r2SCAN+U gives Ni7Al2O10 [Pmma] a largest atomic moment of 1.66 μB, a magnetisation of 0.00 T and a lead of parallel spins over the best other order of -103 meV per magnetic atom.